Computed values

bare TiN(100) versus amorphous Si3N4 with 4.3 NH2 and 4.3 NH per nm², initial uptake of tricarbonyl(trimethylenemethane)ruthenium after the inhibitor hexafluoroacetylacetone (enol) (100 Pa; a layer with a one-molecule gap in each cell wherever it stays), precursor at 10 Pa / transition-state theory on optB88-vdW//r²SCAN+rVV10 (no better than guessing on published processes) (remark: r2SCAN+rVV10 missed its lab check on sticking probabilities; first steps on ideal surfaces, not a film's selectivity; one patch of a glass that a learned potential made; the limits are for a further step that takes 1 s or no time; the slab has a lower form; this approach missed its lab check on selectivity; uptake on Si3N4 may be too low; uptake on TiN(100) is rough) / lower limit of log10 of the uptake rate on TiN(100) over that on Si3N4 (150 °C): -15.1 / lower limit of log10 of the uptake rate on TiN(100) over that on Si3N4 (250 °C): -14.7 / lower limit of log10 of the uptake rate on TiN(100) over that on Si3N4 (350 °C): -14.4 / upper limit of log10 of the uptake rate on TiN(100) over that on Si3N4 (150 °C): -3.9 / upper limit of log10 of the uptake rate on TiN(100) over that on Si3N4 (250 °C): -1.0 / upper limit of log10 of the uptake rate on TiN(100) over that on Si3N4 (350 °C): 0.0
gaseous [MoI5]2 / PBE0-D3(BJ) (remark: a ground state's spin is unsure) / shortest Mo-I distance (centre to ligand): 2.599 Å / longest Mo-I distance (centre to ligand): 2.851 Å / intrinsic atomic orbital charge on the central Mo: 0.65 e / Bader charge on the central Mo: 1.34 e / distance between the two central atoms: 4.439 Å
acid dissociation equilibrium C5H8O2 ⇌ H⁺ + C5H7O2⁻ in aqueous solution, ligand, in any protonation state: acetylacetonate / LC-ωPBE-D3(BJ)/SMD//B3LYP-D4 with no outer waters and a literature proton hydration energy (remark: the same calculation in ωB97M-V/SMD missed its lab check; the method's mean absolute error on like measurements is 3.8 log units) / pKa at 25 °C: 16.7
GaP in F-43m, Bi on P's site at the coherent twin boundary on (111), a rotation twin, charge 0 / r²SCAN (VASP) / relaxation volume (far from the fault): 17.5 Å³
gaseous Mo(NtBu)2(OH), name: bis(tert-butylimido)(hydroxo)molybdenum / ωB97M-V//ωB97X-D3(BJ) / change in the cation's energy on relaxing from the neutral's geometry: -0.48 eV / change in the anion's energy on relaxing from the neutral's geometry: -0.15 eV
diamond cubic Si in Fd-3m, no. 227, Ru at a substitutional site, charge state 0, 1×10²⁰ defects per cm³ / PBEsol (partly with r²SCAN force constants) + T-matrix and Boltzmann transport (remark: the same calculation in r2SCAN missed its lab check; from a small supercell, whose images affect the defect strongly) / lattice thermal conductivity at 300 K (with only the defect's mass change): 71.5 W/(m K) / lattice thermal conductivity at 300 K (with only the defect's force-constant change): 102 W/(m K)
non-crystalline InGaZnO4, Ga atom (bonded to 5 O; 3.89 Å from the defect) at an O vacancy holding two H (charge 0; as two H on metals; the missing O was bonded to 3 In and 1 Zn; nearest metals Zn at 1.9 Å, In at 2.2 Å, In at 2.2 Å, In at 2.3 Å and Zn at 3.0 Å) / HSE06 on r²SCAN geometries (remark: such values missed their lab check; a learned potential made the glass) / quadrupole coupling C_Q of ⁷¹Ga: -9.5 MHz
wurtzite AlN with Hf on 4.17% of the cation sites and C on 4.17% of the anion sites, stress-free, one quasi-random Al46Hf2C2N46 cell / PBEsol (remark: not checked against measurements) / lattice constant a: 3.148 Å / lattice constant c: 4.965 Å